DFT results

According to r2SCAN + SOC, tetragonal Ca₅Si₃ (space group I4/mcm) (remark: The undoped crystal's own electrons and holes change the coefficient by 10 μV/K or more up to 10²¹ per cm³ at 300 K, up to 10²¹ at 600 K and up to 10²¹ at 900 K, and the second set's often at heavier doping and lower temperature too. Those values, of which some even have their sign reversed, hang on the overlap, and on giving electrons and holes the same relaxation time. r2SCAN can close a real gap. HSE06 gives these bands no gap) has a undoped carriers of each sign (300 K) of 1.9e+20 per cm³, a undoped carriers of each sign (600 K) of 3.4e+20 per cm³ and a undoped carriers of each sign (900 K) of 5.2e+20 per cm³.
According to HSE06 + SOC, orthorhombic Ag₅(AsO₄)F₂ (space group Amm2) has a undoped conductivity over relaxation time (a, 600 K) of 0.00019 ×10¹⁸ per Ω m s, a undoped conductivity over relaxation time (a, 900 K) of 0.013 ×10¹⁸ per Ω m s, a undoped conductivity over relaxation time (b, 600 K) of 9.9e-05 ×10¹⁸ per Ω m s, a undoped conductivity over relaxation time (b, 900 K) of 0.0068 ×10¹⁸ per Ω m s, a undoped conductivity over relaxation time (c, 600 K) of 0.00013 ×10¹⁸ per Ω m s and a undoped conductivity over relaxation time (c, 900 K) of 0.0086 ×10¹⁸ per Ω m s.
According to r2SCAN + SOC, valence-band holes in cubic ordered In₁.₅Ga₀.₅O₃ (space group Ia-3) has a highest power factor over relaxation time (300 K) of 17 ×10¹⁰ W/(m K² s), a highest power factor over relaxation time (600 K) of 20 ×10¹⁰ W/(m K² s) and a highest power factor over relaxation time (900 K) of 19 ×10¹⁰ W/(m K² s).
According to r2SCAN + SOC, tetragonal Sr₃Ga₂O₆ (space group I4/mmm) has a undoped conductivity over relaxation time (900 K) of 0.00010 ×10¹⁸ per Ω m s.
At the r2SCAN level, orthorhombic In₂CrTeO₈ (space group Cmmm) (300 K) shows a median free path (heat carriers) of 55 nm, a median speed (heat carriers) of 3.6 km/s and a median lifetime (heat carriers) of 13 ps.
According to r2SCAN+U and HSE06, monoclinic HfV₃O₉ (space group Cc) has an elastic constant (C46) of 0.6 GPa.
According to r2SCAN + SOC, valence-band holes in monoclinic Ag₃SbSe₂S₂ (space group C2) (remark: The undoped crystal's own electrons and holes change the coefficient by 10 μV/K or more up to 10¹⁸ per cm³ at 600 K and up to 10¹⁹ at 900 K, and the second set's often at heavier doping and lower temperature too. Those values, of which some even have their sign reversed, hang on the gap, and on giving electrons and holes the same relaxation time. r2SCAN usually makes a gap too narrow. HSE06 gives these bands a gap of 1.07 eV) has a Seebeck coefficient at 900 K (doping 1e+18 per cm³) of -99 μV/K, a Seebeck coefficient at 900 K (doping 1e+19 per cm³) of 405 μV/K, a Seebeck coefficient at 900 K (doping 1e+20 per cm³) of 322 μV/K and a Seebeck coefficient at 900 K (doping 1e+21 per cm³) of 162 μV/K.
According to r2SCAN+U, GaCrWO6 (space group P42nm) (remark: without LO-TO splitting) has a highest zone-center phonon of 865 cm⁻¹.